Calculated properties

compound; symmetry; system; functional; remark; result
Ru5Co3Ge2Si6; P4mm; Ni substituting for Si (site 4 of 6), 16.7% Ni; AM05; doubtful; net spin magnetization integrated over the cell 1.026 μ_B
BaCoSO; P21/m; Na incorporated on the Ba sublattice, 1 in 8; PBEsol; doubtful; "net spin magnetization integrated over the cell 0.394 μ_B; largest atomic spin magnetic moment 1.772 μ_B"
quadruple perovskite CaCu3Mn4O12; Im-3; Sb incorporated on the Mn sublattice, 1 in 8; r2SCAN+rVV10; doubtful: the run may have ended in a false, metastable or unconverged electronic or spin state; net spin magnetization integrated over the cell 27.95 μ_B
thortveitite (scandium pyrosilicate); C2/m; Cr incorporated on the Sc sublattice, 1 in 8; PBEsol; -; "net spin magnetization integrated over the cell 3 μ_B; largest atomic spin magnetic moment 2.543 μ_B"
Cs2SbSnH; P-1; neutral interstitial Cu, 30-atom cell; BEEF-vdW; -; "net spin magnetization integrated over the cell 1.001 μ_B; largest atomic spin magnetic moment 0.221 μ_B"
SrTiP2O8; C2/c; Cl substituting for O (site 4 of 4), 3.12% Cl; r2SCAN+rVV10; -; "net spin magnetization integrated over the cell 1 μ_B; largest atomic spin magnetic moment 0.400 μ_B"
hexagonal lanthanum oxysulphide; P-3m1; As incorporated on the S sublattice, under +3% of biaxial strain in the (0001) plane, 16.7% As; MS2; -; "net spin magnetization integrated over the cell 1 μ_B; largest atomic spin magnetic moment 0.329 μ_B"
NaGaAs; C2/m; neutral Ga-on-As antisite, 36-atom cell; r2SCAN+D3(BJ); doubtful; "net spin magnetization integrated over the cell 0.333 μ_B; largest atomic spin magnetic moment 0.044 μ_B"
H4MnAs3NS6; R3; C incorporated on the N sublattice, 1 in 4; optPBE-vdW; -; "net spin magnetization integrated over the cell 19 μ_B; largest atomic spin magnetic moment 4.244 μ_B"
CuInHf2O6; R3; neutral vacant Cu site, 70-atom cell; r2SCAN+rVV10; -; "net spin magnetization integrated over the cell 1 μ_B; largest atomic spin magnetic moment 0.156 μ_B"
Na3PoF; Pm-3m; neutral F vacancy, 40-atom cell; LDA; doubtful; "net spin magnetization integrated over the cell 0.000 μ_B; largest atomic spin magnetic moment 0.000 μ_B"
Rb3SbF6; R3; Hf incorporated on the Sb sublattice, 1 in 4; HSE06; doubtful; net spin magnetization integrated over the cell 1 μ_B
CuPtF6; P-1; V substituting for Pt, 1 in 6; PBEsol; -; "net spin magnetization integrated over the cell 5 μ_B; largest atomic spin magnetic moment 0.633 μ_B"
Sn2S3Se; Cm; As substituting for S (site 3 of 3), 8.33% As; mBJ; -; "net spin magnetization integrated over the cell 1 μ_B; largest atomic spin magnetic moment 0.288 μ_B"
β-gallium(II) selenide; -; Mo incorporated on the Ga sublattice, 1 in 16; r2SCAN+D3(BJ); doubtful; "net spin magnetization integrated over the cell 1.001 μ_B; largest atomic spin magnetic moment 0.932 μ_B"
FeAsO4 (iron(III) arsenate); C2; Sn incorporated on the Fe sublattice, 1 in 4; PBEsol; doubtful: the moment doesn't fit the electron count, so bands are partly filled on this k-mesh; "net spin magnetization integrated over the cell 4.679 μ_B; largest atomic spin magnetic moment 3.591 μ_B"
AgGaO2 (silver gallate); Pna21; Cd incorporated on the Ga sublattice, 1 in 8; PBEsol; doubtful; "net spin magnetization integrated over the cell 0.214 μ_B; largest atomic spin magnetic moment 0.029 μ_B"
wolframite nickel(II) tungstate; -; Li incorporated on the Ni sublattice, 1 in 4; PBEsol; "not the ground state; doubtful: two programs disagree under PBEsol"; net spin magnetization integrated over the cell 5 μ_B
4M-yttrium selenide fluoride; -; P incorporated on the Se sublattice (site 1 of 4), 6.25% P; RS-DDH; -; "net spin magnetization integrated over the cell 1 μ_B; largest atomic spin magnetic moment 0.312 μ_B"
SrO4Cl2; -; neutral Sr vacancy in a sheet, 28-atom cell; r²SCAN; -; "net spin magnetization integrated over the cell 2 μ_B; largest atomic spin magnetic moment 0.084 μ_B"
Na2Li2RuO4; C2/m; Ni substituting for Li, 1 in 6; PBEsol; "not the ground state; doubtful: the cell isn't fully relaxed"; "net spin magnetization integrated over the cell 7 μ_B; largest atomic spin magnetic moment 1.208 μ_B"
MgFeF4; C2/c; Cl incorporated on the F sublattice (next to 1 Fe and 2 Mg), 1 in 16; r²SCAN; -; "net spin magnetization integrated over the cell 16 μ_B; largest atomic spin magnetic moment 3.566 μ_B"
β-cristobalite SiO2; I-42d; Zn substituting for Si, 1 in 8; WC; -; "net spin magnetization integrated over the cell 2 μ_B; largest atomic spin magnetic moment 0.237 μ_B"
ordered Ga0.25Al0.75N; P-4m2; neutral vacant Al site (site 1 of 2), 32-atom cell; HSE06; doubtful; "net spin magnetization integrated over the cell 0.500 μ_B; largest atomic spin magnetic moment 0.084 μ_B"
Mg3VO4; Pm-3m; Mo substituting for V, 1 in 4; r²SCAN; -; "net spin magnetization integrated over the cell 0.959 μ_B; largest atomic spin magnetic moment 2.564 μ_B"
zinc-blende cadmium(II) telluride; -; Sn incorporated on the Te sublattice, 1 in 16; r²SCAN; -; "net spin magnetization integrated over the cell 2.001 μ_B; largest atomic spin magnetic moment 0.460 μ_B"
2H-barium nickel trioxide; P63/mmc; Si incorporated on the O sublattice, 1 in 18; PBEsol; -; "net spin magnetization integrated over the cell 4 μ_B; largest atomic spin magnetic moment 0.612 μ_B"
Tl2MnSnCl6; R-3; In substituting for Mn, 1 in 4; HSE06; not the ground state; "net spin magnetization integrated over the cell 16 μ_B; largest atomic spin magnetic moment 4.550 μ_B"
Ga3NPAs; P3m1; neutral Ga vacancy (site 4 of 6), 36-atom cell; r2SCAN+D3(BJ); doubtful; net spin magnetization integrated over the cell 1 μ_B
Bi2Ge3O9; P63/m; B incorporated on the Ge sublattice, 1 in 6; r2SCAN+rVV10; -; "net spin magnetization integrated over the cell 1 μ_B; largest atomic spin magnetic moment 0.364 μ_B"
ordered BaZr0.5Ti0.5O3; Fm-3m; neutral Zr antisite on the Ba site, 30-atom cell; r²SCAN; doubtful: the moment doesn't fit the electron count, so bands are partly filled on this k-mesh; "net spin magnetization integrated over the cell 1.875 μ_B; largest atomic spin magnetic moment 0.612 μ_B"
Li2CdSiO4; Pmn21; B incorporated on the Si sublattice, 1 in 4; mBJ; -; "net spin magnetization integrated over the cell 1 μ_B; largest atomic spin magnetic moment 0.638 μ_B"